Calculated properties

1. YCo$_{2}$Zn (R3m, rhombohedral): r2SCAN meta-GGA magnetic moment 0.71 μB/atom
2. Au$_{2}$C$_{3}$S$_{3}$ (P$\bar{1}$, triclinic): DFT (PBEsol) formation energy 0.13 eV/atom
3. Rh$_{2}$NiAl$_{4}$ (R$\bar{3}$m, rhombohedral): SevenNet-l3i5 (machine-learned potential) formation energy -0.85 eV/atom
4. ScZrN2 (P4/mmm), (110) surface, 9.0 Å film: DFT (PBEsol) (remark: doubtful) work function 2.28 eV
5. TaFeSi (Pnma), (100) surface, 12.2 Å film: PET-OMat-S (machine-learned potential) surface energy 2.99 J/m2
6. InSbS (C2/m, monoclinic), freestanding sheet, 2-layer-thick film: r2SCAN+D4 ionization potential 5.44 eV
7. Ni$_{8}$ZnSi$_{2}$(010) surface (Immm, orthorhombic), thickness t = 9.3 Å: r2SCAN meta-GGA mean distance to the nearest neighbour 2.319 Å, distance between the film's outermost nuclei 8.372 Å, shortest distance between two atoms 2.253 Å
8. Y$_{2}$CuTe(001) surface (Cmcm, orthorhombic), thickness t = 8.7 Å: WC (remark: doubtful: it includes the strain energy of another functional's geometry) surface energy 1.16 J/m2
9. PtAgCu$_{2}$(11$\bar{2}$0) surface (R$\bar{3}$m, rhombohedral), thickness t = 6.8 Å: BEEF-vdW (remark: doubtful: it includes the strain energy of another functional's geometry) surface energy 1.35 J/m2
10. Pd$_{6}$Sn$_{2}$Te (P$\bar{6}$2m, hexagonal), neutral Sn monovacancy (V$_\text{Sn}$), 27 atoms per supercell, pure elements as reference: PET-OMat-S (machine-learned potential) formation energy 2.11 eV
11. Sn6Se11S (Cm): MACE-MPA-0+D3(BJ) (machine-learned potential) shear modulus (Hill average) 16.38 GPa, Young's modulus (Hill average) 41.27 GPa, highest zone-centre vibration of the computed cell 276.4 cm⁻¹, energy of mixing from SnS2 and SnSe2 in the R-3m structure 2.540 meV/atom, Poisson's ratio (Hill average) 0.260
12. Sc$_{12}$TiIn$_{3}$ (P4/mmm, tetragonal), Al dopant on an In site (Al$_\text{In}$) (site 1 of 2), site fraction 1/6: AM05 density of states within about 0.4 eV of the Fermi level 1.426 states/eV per atom
13. Ca$_{2}$Pd$_{6}$Sn(0001) surface (P$\bar{3}$m1, trigonal), thickness t = 6.0 Å: DFT-LDA density of states within about 0.2 eV of the Fermi level 0.284 states/eV per atom
14. CoNi$_{2}$Al$_{2}$(0001) surface (R$\bar{3}$m, rhombohedral), thickness t = 9.7 Å: r2SCAN+rVV10 work function 4.80 eV
15. MgH$_{2}$OCl$_{2}$(001) surface (Pnma, orthorhombic), thickness t = 5.6 Å: PBEsol+D3(BJ) computed smallest direct gap 4.358 eV
16. HgZn$_{4}$S$_{3}$Te$_{2}$ (Cm, monoclinic): Stillinger-Weber (force field) lowest optical phonon at the zone centre (negative if imaginary) 59.18 cm⁻¹